Calculated properties

With r2SCAN+rVV10, we obtain for CaIrSn [P4/nmm] a mean Bader charge (Ca) of 1.36 e, a mean Bader charge (Ir) of -1.15 e and a mean Bader charge (Sn) of -0.21 e.
Calculations on Zr2Pt2AlSb [I-42d] with r2SCAN meta-GGA yield a mean Bader charge (Zr) of 1.76 e, a mean Bader charge (Pt) of -2.48 e, a mean Bader charge (Al) of 1.62 e and a mean Bader charge (Sb) of -0.18 e.
With r2SCAN meta-GGA, we obtain for FePd3Au [C2/c] a mean Bader charge (Fe) of 0.87 e, a mean Bader charge (Pd) of -0.17 e and a mean Bader charge (Au) of -0.35 e.
Calculations on NbPt<sub>5</sub>Cu [P4/mmm] with r2SCAN meta-GGA yield a mean Bader charge (Nb) of 1.78 e, a mean Bader charge (Pt) of -0.42 e and a mean Bader charge (Cu) of 0.32 e.
Calculations on Re<sub>2</sub>N [P6<sub>3</sub>/mmc] with r2SCAN meta-GGA yield a mean Bader charge (Re) of 0.68 e and a mean Bader charge (N) of -1.35 e.
Calculations on La<sub>2</sub>Mg<sub>4</sub>PtAu [Amm2] with r2SCAN meta-GGA yield a mean Bader charge (La) of 1.22 e, a mean Bader charge (Mg) of 0.99 e, a mean Bader charge (Pt) of -3.39 e and a mean Bader charge (Au) of -3.00 e.
With r2SCAN meta-GGA, we obtain for Mg<sub>3</sub>Pd<sub>2</sub>Hg<sub>3</sub> [P-62m] a mean Bader charge (Mg) of 1.59 e, a mean Bader charge (Pd) of -1.43 e and a mean Bader charge (Hg) of -0.63 e.
Calculations on Ta<sub>5</sub>VW<sub>4</sub> [P4/mmm] with r2SCAN meta-GGA yield a mean Bader charge (Ta) of 0.54 e, a mean Bader charge (V) of 0.30 e and a mean Bader charge (W) of -0.75 e.
With r2SCAN+U+rVV10, we obtain for CsMnI2Cl [P4/mmm] a mean Bader charge (Cs) of 0.83 e, a mean Bader charge (Mn) of 1.33 e, a mean Bader charge (I) of -0.69 e and a mean Bader charge (Cl) of -0.78 e.
With r2SCAN meta-GGA, we obtain for Y<sub>3</sub>Ni<sub>4</sub>Zn<sub>2</sub> [C2/m] a mean Bader charge (Y) of 1.56 e, a mean Bader charge (Ni) of -0.98 e and a mean Bader charge (Zn) of -0.37 e.
Calculations on SrInAlS<sub>4</sub> [Cmcm] with r2SCAN+rVV10 yield a mean Bader charge (Sr) of 1.55 e, a mean Bader charge (In) of 1.39 e, a mean Bader charge (Al) of 2.35 e and a mean Bader charge (S) of -1.32 e.
With r2SCAN+U+rVV10, we obtain for LiFe<sub>2</sub>Cl<sub>6</sub> [C2] a mean Bader charge (Li) of 0.92 e, a mean Bader charge (Fe) of 1.46 e and a mean Bader charge (Cl) of -0.64 e.
Calculations on Y<sub>6</sub>AgTe<sub>5</sub> [C2/m] with r2SCAN+rVV10 yield a mean Bader charge (Ag) of -2.37 e, a mean Bader charge (Y) of 1.67 e and a mean Bader charge (Te) of -1.52 e.
Calculations on Sc4SiPTe2 [No. 10] with r2SCAN meta-GGA yield a mean Bader charge (Sc) of 1.62 e, a mean Bader charge (Si) of -1.97 e, a mean Bader charge (P) of -1.90 e and a mean Bader charge (Te) of -1.30 e.
With r2SCAN+U, we obtain for TbCu(SO4)(OH)3 [Pnma] a mean Bader charge (Tb) of 2.34 e, a mean Bader charge (Cu) of 1.26 e, a mean Bader charge (H) of 0.60 e, a mean Bader charge (S) of 4.11 e and a mean Bader charge (O) of -1.36 e.
Calculations on Rb<sub>2</sub>MgHgI<sub>6</sub> [P1] with r2SCAN+rVV10 yield a mean Bader charge (Rb) of 0.86 e, a mean Bader charge (Mg) of 1.66 e, a mean Bader charge (Hg) of 0.46 e and a mean Bader charge (I) of -0.64 e.
Calculations on Ba2TaSe2S2 [I4/mmm] with r2SCAN+rVV10 yield a mean Bader charge (Ba) of 1.48 e, a mean Bader charge (Ta) of 1.95 e, a mean Bader charge (Se) of -1.25 e and a mean Bader charge (S) of -1.21 e.
With r2SCAN meta-GGA, we obtain for RaAl2O4 [P6322] a mean Bader charge (Ra) of 1.67 e, a mean Bader charge (Al) of 2.56 e and a mean Bader charge (O) of -1.70 e.
Calculations on Li<sub>2</sub>AgScF<sub>6</sub> [R3] with r2SCAN meta-GGA yield a mean Bader charge (Li) of 0.92 e, a mean Bader charge (Ag) of 0.79 e, a mean Bader charge (Sc) of 2.23 e and a mean Bader charge (F) of -0.81 e.
With r2SCAN+rVV10, we obtain for Sr<sub>2</sub>SnGeTe<sub>5</sub> [Cmc2<sub>1</sub>] a mean Bader charge (Sr) of 1.49 e, a mean Bader charge (Sn) of 0.74 e, a mean Bader charge (Ge) of 0.39 e and a mean Bader charge (Te) of -0.82 e.
Calculations on C2H10K4N2OPbSe4 [P-1] with r2SCAN+rVV10 yield a mean Bader charge (K) of 0.82 e, a mean Bader charge (Pb) of 0.93 e, a mean Bader charge (C) of 0.35 e, a mean Bader charge (O) of -1.29 e, a mean Bader charge (N) of -1.14 e and a mean Bader charge (H) of 0.27 e.
With r2SCAN meta-GGA, we obtain for ZrNbPt<sub>4</sub> [C2/m] a mean Bader charge (Zr) of 1.91 e, a mean Bader charge (Nb) of 1.69 e and a mean Bader charge (Pt) of -0.90 e.
With r2SCAN meta-GGA, we obtain for In<sub>4</sub>Sn<sub>3</sub> [P2<sub>1</sub>/m] a mean Bader charge (In) of 0.07 e and a mean Bader charge (Sn) of -0.10 e.
Calculations on Cs<sub>2</sub>InBi<sub>2</sub> [C2/m] with r2SCAN+rVV10 yield a mean Bader charge (Cs) of 0.67 e, a mean Bader charge (In) of 0.19 e and a mean Bader charge (Bi) of -0.76 e.
Calculations on V<sub>2</sub>FePt [P4/mmm] with r2SCAN meta-GGA yield a mean Bader charge (V) of 0.95 e, a mean Bader charge (Fe) of -0.81 e and a mean Bader charge (Pt) of -1.08 e.
Calculations on CaAcAl<sub>3</sub>O<sub>7</sub> [Cmm2] with r2SCAN meta-GGA yield a mean Bader charge (Ca) of 1.64 e, a mean Bader charge (Al) of 2.55 e, a mean Bader charge (Ac) of 2.34 e and a mean Bader charge (O) of -1.66 e.
With r2SCAN meta-GGA, we obtain for Ta<sub>3</sub>V<sub>3</sub>Rh<sub>2</sub> [R32] a mean Bader charge (Ta) of 0.55 e, a mean Bader charge (V) of 0.73 e and a mean Bader charge (Rh) of -1.92 e.
Calculations on L12 YPt<sub>3</sub> [Pm-3m] with r2SCAN meta-GGA yield a mean Bader charge (Y) of 1.80 e and a mean Bader charge (Pt) of -0.60 e.
With r2SCAN+rVV10, we obtain for NiV2Se5 [Cmcm] a mean Bader charge (Ni) of 0.16 e, a mean Bader charge (V) of 1.40 e and a mean Bader charge (Se) of -0.59 e.
Calculations on Sr<sub>5</sub>YIn<sub>6</sub> [Immm] with r2SCAN meta-GGA yield a mean Bader charge (Sr) of 1.27 e, a mean Bader charge (Y) of 1.46 e and a mean Bader charge (In) of -1.30 e.
Calculations on LaZr<sub>2</sub> [Cmcm] with r2SCAN meta-GGA yield a mean Bader charge (La) of 0.40 e and a mean Bader charge (Zr) of -0.20 e.
With r2SCAN meta-GGA, we obtain for SrNiUSe<sub>3</sub> [Cmcm] a mean Bader charge (Sr) of 1.51 e, a mean Bader charge (Ni) of 0.12 e, a mean Bader charge (U) of 1.84 e and a mean Bader charge (Se) of -1.16 e.